ThTe [Fm-3m, #225] | r2SCAN | total solar absorptance of a smooth, flat surface 38 % | localized surface plasmon resonance quality factor −ε_1/ε_2 at 633 nm 0.86 | R(633 nm) 56 % | visible light transmittance of a film 10 nm thick 56 %
YBaTe2 [P63/mmc, #194] | r2SCAN | total solar absorptance of a smooth, flat surface 68 % | visible light transmittance of a film 200 nm thick 23 %
MoNbPb2S4 [P-6m2, #187] | r2SCAN | total solar absorptance of a smooth, flat surface 51 % | localized surface plasmon resonance quality factor −ε_1/ε_2 at 633 nm 0.00 | R(633 nm) 38 % | visible light transmittance of a film 10 nm thick 30 %
SnIn3CuPt [R3m, #160] | r²SCAN+rVV10 | total solar absorptance of a smooth, flat surface 28 % | localized surface plasmon resonance quality factor −ε_1/ε_2 at 800 nm 1.03
Sn2Au2K [P4/nmm, #129] | r2SCAN | total solar absorptance of a smooth, flat surface 37 % | localized surface plasmon resonance quality factor −ε_1/ε_2 at 555 nm 0.19 | R(555 nm) 60 % | visible light transmittance of a film 10 nm thick 25 % | polarization contrast in reflectance at 555 nm 1 points
Zr2S [Pnnm, #58] | r²SCAN+rVV10 | total solar absorptance of a smooth, flat surface 43 % | localized surface plasmon resonance quality factor −ε_1/ε_2 at 633 nm 0.00 | R(633 nm) 55 % | visible light transmittance of a film 10 nm thick 22 % | polarization contrast in reflectance at 633 nm 5 points | ratio of the two largest principal plasma energies (smaller/larger) 0.66
ZnSc3C [Pm-3m, #221] | r2SCAN | total solar absorptance of a smooth, flat surface 55 % | localized surface plasmon resonance quality factor −ε_1/ε_2 at 633 nm 0.00 | R(633 nm) 40 %
AgMg2Ca [Pnma, #62] | r2SCAN | total solar absorptance of a smooth, flat surface 20 % | localized surface plasmon resonance quality factor −ε_1/ε_2 at 350 nm 1.69 | R(350 nm) 66 % | visible light transmittance of a film 10 nm thick 36 % | polarization contrast in reflectance at 350 nm 8 points | ratio of the two largest principal plasma energies (smaller/larger) 0.88
Pd4Nb5As4 [I4/m, #87] | r2SCAN | total solar absorptance of a smooth, flat surface 44 % | localized surface plasmon resonance quality factor −ε_1/ε_2 at 633 nm 0.00 | R(633 nm) 50 % | visible light transmittance of a film 10 nm thick 22 % | polarization contrast in reflectance at 633 nm 2 points | ratio of the two largest principal plasma energies (smaller/larger) 0.88
MgIr3Si7 [R-3c] | r2SCAN | total solar absorptance of a smooth, flat surface 57 % | localized surface plasmon resonance quality factor −ε_1/ε_2 at 350 nm 0.00 | R(350 nm) 47 % | visible light transmittance of a film 10 nm thick 29 % | polarization contrast in reflectance at 350 nm 8 points | ratio of the two largest principal plasma energies (smaller/larger) 0.99
Ga5Pd [I4/mcm, #140] | r2SCAN | total solar absorptance of a smooth, flat surface 29 % | localized surface plasmon resonance quality factor −ε_1/ε_2 at 633 nm 0.28 | R(633 nm) 71 % | visible light transmittance of a film 10 nm thick 9 % | polarization contrast in reflectance at 633 nm 10 points | mean interband contribution to Im ε between 800 and 2500 nm 58.7
tetragonal Pt2Si | r2SCAN | total solar absorptance of a smooth, flat surface 33 % | localized surface plasmon resonance quality factor −ε_1/ε_2 at 633 nm 0.36 | R(633 nm) 64 % | visible light transmittance of a film 10 nm thick 27 % | polarization contrast in reflectance at 633 nm 21 points | ratio of the two largest principal plasma energies (smaller/larger) 0.66
MgZn2-type Tc2Zr | r2SCAN | total solar absorptance of a smooth, flat surface 34 % | localized surface plasmon resonance quality factor −ε_1/ε_2 at 633 nm 0.26 | R(633 nm) 67 % | visible light transmittance of a film 10 nm thick 14 % | polarization contrast in reflectance at 633 nm 6 points | mean interband contribution to Im ε between 800 and 2500 nm 62.0
Y2Mo3Pb4 [Immm] | r2SCAN | total solar absorptance of a smooth, flat surface 42 % | localized surface plasmon resonance quality factor −ε_1/ε_2 at 250 nm 0.58 | R(250 nm) 58 % | visible light transmittance of a film 10 nm thick 15 % | polarization contrast in reflectance at 250 nm 2 points | ratio of the two largest principal plasma energies (smaller/larger) 0.91
Pt2TiSc [Fm-3m, #225] | r2SCAN | total solar absorptance of a smooth, flat surface 37 % | localized surface plasmon resonance quality factor −ε_1/ε_2 at 633 nm 1.28 | R(633 nm) 70 % | visible light transmittance of a film 10 nm thick 59 % | polarization contrast in reflectance at 633 nm 0 points | ratio of the two largest principal plasma energies (smaller/larger) 1
IrTa [Pmma, #51] | r2SCAN | total solar absorptance of a smooth, flat surface 39 % | localized surface plasmon resonance quality factor −ε_1/ε_2 at 250 nm 0.07 | R(250 nm) 50 % | visible light transmittance of a film 10 nm thick 21 % | polarization contrast in reflectance at 250 nm 1 points